First-principles data

| compound | symmetry | case | method | surface energy [J/m2] |
|---|---|---|---|---|
| Rh | Fm-3m | (110) surface, 6.7 Å film | PBEsol | 2.84 |